{"formula": "willemite-II silicon nitride", "sg": "I-43d", "xc": "PBE", "relative total energy (P31c phase taken as zero) [meV per atom]": 98.53}